Computed values

r²SCAN gives RuIr (space group P-3m1, no. 164) (-3% biaxial strain in (0001), no Poisson relaxation) an avg. Fermi velocity vF of 5.735 10⁵ m/s, a strain energy of 74.12 meV atom⁻¹ and a half-trace of the in-plane stress tensor (compression negative) of -30.83 GPa.